Simulation summary

bixbyite In₂O₃ in Ia3̄, germanium-magnesium pair (Ge_{In}–Mg_{In}), charge +1, spin 1/2, on the In site with 6 O at a mean 2.18 Å and the In site with 6 O at a mean 2.19 Å, about C1 symmetry, nucleus: In with 6 O at 2.14 to 2.27 Å, 4.59 Å from the atom with the most spin
functional: r²SCAN on HSE06 geometries
remark: a lower, rearranged state exists; the isotropic part lacks core polarization
isotropic hyperfine coupling constant a_iso for ¹¹⁵In: -87.5 MHz
anisotropic ¹¹⁵In hyperfine interaction constant b (A∥ = a + 2b): 4.65 MHz